First-principles data

Calculations on the recoil ejection of Si(OH)2 from the surface of Si0.5Ge0.5(100)-2×1:H (one per dimer atom) + O (13.1 per nm²) (12.34 eV recoil of Si(OH)2 as a whole along the outward surface normal, 2 Si-O bonds to the surface, Si 1.80 Å below the highest atom, 1.22 nm² cell, 0 K, single trajectory, departing fragment = kicked atoms plus any ligands still attached, minus any atoms that broke away) with r²SCAN molecular dynamics yield an upward displacement of the departing fragment at t = 8.46 fs of 0.51 Å, an upward displacement of the departing fragment at t = 19.42 fs of 1.04 Å, an upward displacement of the departing fragment at t = 34.04 fs of 1.52 Å, an upward displacement of the departing fragment at t = 57.27 fs of 2.01 Å and an upward displacement of the departing fragment at t = 102.44 fs of 2.51 Å. Calculations on the recoil ejection of SiF(OH) from the surface of α-quartz SiO2(0001) (9.7 geminal Si–OH per nm²) modified with HF at 0.7 nm⁻² (18.82 eV recoil of SiF(OH) as a whole along the outward surface normal, 2 Si-O bonds to the surface, Si 3.17 Å below the highest atom, 1.44 nm² cell, 0 K, single trajectory, departing fragment = kicked atoms plus any ligands still attached, minus any atoms that broke away) with r²SCAN molecular dynamics (remark: may be off, as the trajectory didn't conserve energy well) yield an upward displacement of the departing fragment at t = 7.22 fs of 0.53 Å, an upward displacement of the departing fragment at t = 14.74 fs of 1.01 Å, an upward displacement of the departing fragment at t = 24.45 fs of 1.50 Å, an upward displacement of the departing fragment at t = 38.94 fs of 2.00 Å, an upward displacement of the departing fragment at t = 62.89 fs of 2.51 Å and an upward displacement of the departing fragment at t = 95.36 fs of 3.01 Å.